Computed values

Formula  Space group  Case  Theory  Remark  Highest Γ-point phonon frequency [cm⁻¹]
W3SnSe4Te4  Pmm2  using the W3VSe4Te4 cell parameters  rVV10  without LO-TO splitting  256
Lu2RuNi3  R-3m  -3.6% (10-10) biaxial strain  PET-OMat-S (machine-learned potential)  without LO-TO splitting  314
Zr2CSb  P63/mmc  -  HSE06  without LO-TO splitting  550
ZnLaAg2  R-3m  using the MgLaAg2 cell parameters  PBEsol  without LO-TO splitting  139
In2Ga3As2Sb3  R3m  +1% (10-10) biaxial strain  PET-OMAD-S (machine-learned potential)  without LO-TO splitting  236
Sr2ScO3Cl  P4/nmm  -  r2SCAN+D3(BJ)-ATM  without LO-TO splitting  664
B1 scandium monoselenide  -  -  SevenNet-l3i5 (machine-learned potential)  without LO-TO splitting  228
ditantalum silicide  I4/mcm  +3% (001) biaxial strain  PET-OMAD-S (machine-learned potential)  without LO-TO splitting  444